r2SCAN+U predicts that Co₂F₇Ga (space group No. 2) has a formation energy of -2.6 eV atom⁻¹.

r2SCAN predicts that LuZrO3F (space group Pc) has a formation energy of -3.9 eV atom⁻¹.

r2SCAN+rVV10 predicts that Mo₅NiP₂ (space group No. 81) has a formation energy of -0.4 eV atom⁻¹.

r2SCAN predicts that Mg₂N₃Nb (space group No. 131) has a formation energy of -0.8 eV atom⁻¹.